Simulation summary

r2SCAN gives Ti5Pd (space group Cmmm) (+2% uniaxial strain along [100]) a longest Pd–neighbour distance in the first coordination sphere of 2.757 angstrom and a ⟨ε⊥⟩ of -0.771 %.